First-principles data

[r2SCAN+D3(BJ)-ATM] trigonal TiWS2Te2 (#156): E_form = -0.76 eV per atom
[DFT (PBEsol)] cubic LiYPtSn (#216): E_form = -0.96 eV per atom
[OFR2] orthorhombic RhPtCuAl (#47): E_form = -0.60 eV per atom
[N12] trigonal HfZr2VN4 (#156): E_form = -1.36 eV per atom
[r2SCAN+D3(BJ)] hexagonal WV3S8 (#187): E_form = -1.09 eV per atom
[r2SCAN+rVV10] tetragonal WRuIr2 (#139): E_form = -0.24 eV per atom
[DFT (r2SCAN)] orthorhombic Zr4ZnAg3In4 (#44): E_form = -0.27 eV per atom
[DFT (r2SCAN)] In4AuSb5 (I-4): E_form = -0.12 eV per atom